Calculated properties

transition-state theory on rev-vdW-DF2//r2SCAN+rVV10 run on H-passivated Si(100)-2×1 with each dimer atom bonded to one H, reaction Mo(cht)(CO)3 → Mo(cht)(CO)2* + CO (Mo(cht)(CO)3 = tricarbonyl(cycloheptatriene)molybdenum), A = 1.18 nm², P = 10 Pa (remark: this method missed its lab check on sticking probabilities; with estimated vibrations) finished: Arrhenius activation energy referenced to the adsorbed state at 250 °C = 1.51 eV, log10 k_fwd (k_fwd in s⁻¹, adsorbed reactant) at 250 °C = -1.5, base-10 logarithm of the reverse rate coefficient in s⁻¹ at 250 °C = 7.6, log10 of the reaction probability at 250 °C = -15.4
HSE06 on r2SCAN geometries run on amorphous ternary oxide containing indium and gallium in a mole ratio of 1 to 1, O atom (neighbours Ga at 1.94 Å (which has 4 O), Ga at 2.04 Å (5 O), In at 2.05 Å (3 O); 3.24 Å from the defect) at an O vacancy holding one H (charge 0; as H on metal; the missing O was bonded to 3 Ga; nearest metals Ga at 1.8 Å, In at 2.0 Å, Ga at 2.7 Å, Ga at 3.3 Å and Ga at 3.4 Å) (remark: a learned potential made the glass; this form is never the stable one in HSE06) finished: atomic s spin population ρ_s in the PAW sphere = 0.003 electrons, p-orbital spin population in the atom's PAW sphere = 0.050 electrons